DFT results

1. defect chalcopyrite CdGa2Se4 in I-4: optB86b-vdW E_f -0.59 eV per atom